formula & symmetry & case & method & remark & energy relative to the P-6m2 order [meV/atom] \\
\hline
AuAgCa$_2$As$_2$ & Pmmn, orthorhombic & - & PET-OMAD-S (machine-learned potential) & - & 2.413 \\
La$_2$S$_2$HF & Pmmn, orthorhombic & - & PET-MAD-S 1.6+D3(BJ) (machine-learned potential) & - & -3.236 \\
Li$_2$Ba$_2$AsBi & Ama2, orthorhombic & - & HSE06 & - & -2.212 \\
BiIn$_2$Ni$_3$ & P6/mmm, hexagonal & P6/mmm order with 67% unlike pairs & OFR2 & doubtful: it includes the strain energy of another functional's geometry & 24.36 \\
AlGaPd$_2$Mg$_4$ & P$\bar{6}$, hexagonal & - & r2SCAN & - & -1.708 \\
AgSr$_2$LiP$_2$ & Amm2, orthorhombic & - & HSE06 & doubtful: it includes the strain energy of another functional's geometry & -1.655 \\
NbHfCS & P$\bar{3}$m1, trigonal & - & LDA & doubtful: it includes the strain energy of another functional's geometry & 6.887 \\
AuAgNa$_2$Te$_2$ & Pmmn, orthorhombic & - & r2SCAN & - & 3.156 \\
LuScH2Br4 & P-6 & - & rev-vdW-DF2 & - & -1.680 \\
HfTi3Sn2 & P-3m1 & P-3m1 order with 57% unlike pairs & rSCAN & doubtful: it includes the strain energy of another functional's geometry & -72.38 \\
PdNiPt$_8$La$_2$ & P6/mmm, hexagonal & - & SCAN+rVV10 & doubtful: it includes the strain energy of another functional's geometry & -17.67 \\
In$_4$AuAg & Amm2, orthorhombic & - & HISS & doubtful: it includes the strain energy of another functional's geometry & -2.029 \\